Calculated properties

Calculations on CLi2Sr2Te (space group Pmn21, No. 31) (ε_[100] = +0.8%, uniaxial) with PBEsol yield a distance from tellurium to the furthest atom in its first coordination sphere of 3.358 Å and a mean ε_trans of -0.284 %.
With HSE06, we obtain for GaO3Ti (space group R3c, No. 161) a maximum local spin moment of 0.696 μ_B.
Calculations on Ir2NbNiTi2 (space group Pmma, No. 51) with PBE yield a formation enthalpy of -0.6 eV atom⁻¹.
With PW91, we obtain for cubic perovskite YAlO3 (space group Pm-3m) a theoretical electronic band gap of 2.9 eV.
With r2SCAN, we obtain for YNi2P2 (space group I4/mmm) a formation enthalpy of -1.1 eV atom⁻¹.
Calculations on Co2NiRu (space group P4/mmm, No. 123) with MACE-MPA-0 (machine-learned potential) (remark: without LO-TO splitting) yield a highest-frequency Γ mode without LO–TO splitting of 211 cm-1.
Calculations on AlBiO4 (space group P3121, No. 152) with HSE06@PBE yield a theoretical electronic band gap of 2.8 eV.
With SevenNet-l3i5 (machine-learned potential), we obtain for a free-standing 2D crystal of MoSe4Ta (biaxially strained in plane by -2.4%) a total energy per atom referenced to zero strain of 15.02 meV atom⁻¹ and an average in-plane stress σ_2D (+ tensile, − compressive) of -3.078 N/m.
With SevenNet-l3i5 (machine-learned potential), we obtain for O6Pb2SnTi (space group P4/mmm, No. 123) a Hill-averaged shear modulus G_H of 78.85 GPa, an aggregate Young's modulus Y (VRH) of 201.9 GPa, an elastic stiffness c11 of 261.6 GPa, an elastic stiffness c12 of 93.13 GPa, an elastic stiffness c13 of 98.62 GPa and an elastic stiffness c33 of 274.6 GPa.
Calculations on CaPd5 (space group P6/mmm, No. 191) with PET-OMAD-S (machine-learned potential) (remark: without LO-TO splitting) yield a highest-frequency Γ mode without LO–TO splitting of 283 cm-1.
With HSE06, we obtain for a sheet of Sn2SiGeSe8 (+1.2% biaxial strain in its plane) an ionization energy of 6.4 eV.
Calculations on NaBiF2Br2 (space group P4mm) (+2% biaxial strain in the (001) plane, other dimensions held) with SevenNet-l3i5 (machine-learned potential) yield a total energy per atom referenced to zero strain of 4.621 meV atom⁻¹ and a mean biaxial stress (tension positive) of 1.732 GPa.